Calculated properties

We ran transition-state theory on HSE06-D3(BJ)//r2SCAN+rVV10 on the ligand transfer O* + COCl2 → O-COCl* + Cl*, which hands Cl to a top Hf atom (originally bonded to 5 O) on uncovered amorphous HfO2 surface (1.19 nm² surface cell) (remark: not checked against measurements; one patch of a glass that a learned potential made) and found that its log10 k (k in s⁻¹) at 150 °C, starting from the adsorbed state is 7.3, its log10 k (k in s⁻¹) at 250 °C, starting from the adsorbed state is 8.3 and its log10 k (k in s⁻¹) at 350 °C, starting from the adsorbed state is 9.0.
When the etch step (*O)3ZrF + HF(g) → (*O)2ZrF2···*OH (HF adding across the Zr-O back bond; Zr in place of the reacting Si atom) on α-cristobalite SiO2(101) slab terminated by 4.9 single Si–OH groups per nm² of surface (1.63 nm² surface cell) is calculated with transition-state theory on HSE06-D3(BJ)//r2SCAN+rVV10 (remark: r2SCAN+rVV10 missed its lab check on barriers; a lower adsorbed state, with the proton already passed, may exist; a lower path may exist), the log₁₀ of the surface reaction rate constant k (s⁻¹) from the adsorbed state at 25 °C is 6.8, the log₁₀ of the surface reaction rate constant k (s⁻¹) from the adsorbed state at 250 °C is 9.5 and the log₁₀ of the surface reaction rate constant k (s⁻¹) from the adsorbed state at 600 °C is 10.9.
When the reaction SiHCl3(g) → SiCl3* + H* (dissociative adsorption) at two bonded surface atoms (bare Si and bare Si) on otherwise H-terminated Si(110) (1.25 nm² surface cell) is calculated with transition-state theory on HSE06-D3(BJ)//r2SCAN+rVV10 (remark: r2SCAN+rVV10 missed its lab check on barriers), the log10 k (s⁻¹) for barrier crossing from the adsorbed state, 800 °C is 9.1 and the log10 k (s⁻¹) for barrier crossing from the adsorbed state, 1000 °C is 9.5.
We ran transition-state theory on rev-vdW-DF2//r2SCAN+rVV10 on the reaction Ge (adatom) + Ga (top layer) → Ge (top layer) + Ga (adatom) (an adatom's exchange into the top layer) on unpassivated clean GaN(11-20) surface (1.14 nm² surface cell) (remark: not checked against measurements) and found that its common logarithm of the reaction rate constant over the barrier (s⁻¹) at T = 700 °C is 7.7, its common logarithm of the reaction rate constant over the barrier (s⁻¹) at T = 900 °C is 8.6 and its common logarithm of the reaction rate constant over the barrier (s⁻¹) at T = 1100 °C is 9.3.
We ran transition-state theory on HSE06-D3(BJ)//r2SCAN+rVV10 on the reaction Al (adatom) + Si (top layer) → Al (top layer) + Si (adatom) (an adatom's exchange into the top layer) on Si0.75Ge0.25 (001) 2x1, clean, fully strained to Si, in-plane strain −1.0% (2.36 nm² surface cell) (remark: not checked against measurements; one random arrangement of the alloy) and found that its common logarithm of the reaction rate constant over the barrier (s⁻¹) at T = 400 °C is 3.5, its common logarithm of the reaction rate constant over the barrier (s⁻¹) at T = 600 °C is 5.6, its common logarithm of the reaction rate constant over the barrier (s⁻¹) at T = 800 °C is 7.0 and its common logarithm of the reaction rate constant over the barrier (s⁻¹) at T = 1000 °C is 7.9.
We ran transition-state theory on HSE06-D3(BJ)//r2SCAN+rVV10 on the reaction SiH2Cl* + H* → SiH2* + HCl(g) (elimination from an adsorbed fragment; the group's Cl leaves with the other site's H) at the two atoms of one dimer (Ge-SiH2Cl and Ge-H) on hydrogen-passivated (2×1) reconstruction of the silicon (001) surface, outside the reaction site (2.36 nm² surface cell) (remark: not checked against measurements; a lower path may exist) and found that its log10 of the rate constant in s⁻¹ from the start of the path at 400 °C is -7.2, its log10 of the rate constant in s⁻¹ from the start of the path at 600 °C is -2.4, its log10 of the rate constant in s⁻¹ from the start of the path at 800 °C is 0.6 and its log10 of the rate constant in s⁻¹ from the start of the path at 1000 °C is 2.7.
We ran transition-state theory on r2SCAN+rVV10 on the reaction N-SiH2Cl* + NH3 → N-SiH2(NH2)* + HCl (co-reactant's ligand exchange; following N-H* + SiH2Cl2 → N-SiH2Cl* + HCl; the grafted Si is bonded to one NH of the surface) on NH2/NH-terminated β-Si3N4(0001) (6.0 NH2 nm⁻², 6.0 NH nm⁻²) (1.50 nm² surface cell) (remark: this method missed its lab check on barriers; the products lie above the transition state) and found that its log10 k (s⁻¹) for barrier crossing from the adsorbed state, 300 °C is 7.2 and its log10 k (s⁻¹) for barrier crossing from the adsorbed state, 400 °C is 7.8.
We ran transition-state theory on rev-vdW-DF2//r2SCAN+rVV10 on the ligand transfer F* + AlCl(CH3)2 → Cl* + AlF(CH3)2, which hands Cl to a top Al atom (originally bonded to 5 F) on AlF3 in the amorphous phase (1.39 nm² surface cell) (remark: r2SCAN+rVV10 missed its lab check on barriers; a higher saddle may lie on the way; a lower path may exist; one site of one small amorphous model; the barrier may be largely the molecule's release from another site; the products lie above the transition state) and found that its log10 k (k in s⁻¹) at 150 °C, starting from the adsorbed state is 1.9, its log10 k (k in s⁻¹) at 250 °C, starting from the adsorbed state is 4.0 and its log10 k (k in s⁻¹) at 350 °C, starting from the adsorbed state is 5.4.